Calculated properties

[HSE06 on r²SCAN geometries] reduced-density amorphous InGaZnO₄ (ρ = 5.53 g cm⁻³), O atom (bonded to 2 In and 1 Zn at 1.93 to 2.06 Å), defect-free, melt-quenched sample 6 (remark: such values missed their lab check; a learned potential made the glass): quadrupole coupling C_Q of ¹⁷O = 5.62 MHz
[LAK on r²SCAN geometries] amorphous In-Zn oxide (In:Zn = 1:3), O atom (of a hydroxyl; neighbours Zn at 1.94 Å (which has 4 O), Zn at 1.97 Å (4 O), Zn at 2.09 Å (4 O); H at 1.015 Å; 1.02 Å from the defect) at interstitial H (charge +1; as a hydroxyl; nearest metals Zn at 2.4 Å, Zn at 2.5 Å, Zn at 2.5 Å, Zn at 2.5 Å and In at 2.6 Å) (remark: such values missed their lab check; a learned potential made the glass): quadrupole coupling C_Q of ¹⁷O = -4.14 MHz, field-gradient asymmetry η = 0.44